Simulation summary

Calculations on Ni3Pt2Au (P4/mmm) with r2SCAN+SOC yield a MAE/V of 2.92 MJ/m³, a magnetic anisotropy energy (MAE) of 0.49 meV per magnetic atom, an anisotropy field of 15 T, a dimensionless magnetic hardness (κ) of 3.95 and a BH_max limit of 47 kJ/m³.
Calculations on La3MnGaS7 (P63) with r2SCAN+SOC yield a MAE/V of -0.076 MJ/m³ and a magnetic anisotropy energy (MAE) of -0.13 meV per magnetic atom.
With r2SCAN+SOC, we obtain for Ni$_8$RuPt$_2$ (P-1) a MAE/V of 1.06 MJ/m³, a magnetic anisotropy energy (MAE) of 0.096 meV per magnetic atom, an anisotropy field of 3.4 T, a dimensionless magnetic hardness (κ) of 1.49 and a BH_max limit of 120 kJ/m³.
Calculations on MnCo2 (P-3m1) with r2SCAN+SOC yield a MAE/V of 2.06 MJ/m³, a magnetic anisotropy energy (MAE) of 0.15 meV per magnetic atom, an anisotropy field of 2.2 T, a dimensionless magnetic hardness (κ) of 0.68 and a BH_max limit of 1116 kJ/m³.
With r2SCAN+SOC, we obtain for FePt2 (P-62m) a MAE/V of -2.20 MJ/m³ and a magnetic anisotropy energy (MAE) of -0.60 meV per magnetic atom.
Calculations on CoPd$_2$S$_2$ (Ibam) with r2SCAN+SOC yield a MAE/V of 0.42 MJ/m³ and a magnetic anisotropy energy (MAE) of 0.19 meV per magnetic atom.
With r2SCAN+SOC, we obtain for Zr$_3$Fe$_8$In (R3m) a MAE/V of -0.36 MJ/m³ and a magnetic anisotropy energy (MAE) of -0.049 meV per magnetic atom.
With r2SCAN+SOC, we obtain for LaSc3Fe (Pm-3m) a MAE/V of -0.19 MJ/m³ and a magnetic anisotropy energy (MAE) of -0.15 meV per magnetic atom.